Computed values

formula; symmetry; system; functional; remark; result
β-Ga2O3; C2/m; Li on Ga's site next to a vacancy of O, on the Ga site with 6 O neighbours at a mean 2.00 Å and the O site with 3 Ga neighbours at a mean 1.87 Å, net spin 1 μB at charge -1 and 0 μB at charge -2, in a metastable form at charge -1; r2SCAN + one-dimensional multiphonon theory with HSE06 coupling; "one charge is never the lowest (negative U); such values missed their lab check badly, and real capture can be far faster"; direct multiphonon capture cross-section at 300 K (electron capture at charge -1) 3.6e-15 cm²
wurtzite GaN; P63mc; O on N's site next to interstitial H, net spin 1 μB at charge +1 and 0 μB at charge 0, in a metastable form at charge 0; DD-r2SCAN + one-dimensional multiphonon theory with HSE06 coupling; "one charge is never the lowest (negative U); the pair isn't bound at some charges; near or past the s-wave limit, so it only shows fast capture; such values missed their lab check badly, and real capture can be far faster"; direct multiphonon capture cross-section at 300 K (electron capture at charge +1) 1.1e-12 cm²